DFT results

V3SiC (Pnma), neutral missing C atom (Va_C), 40-atom cell | DFT-HSE06 | near-Fermi-level density of states (DOS, window half-width ≈ 0.4 eV) 0.430 states/eV per atom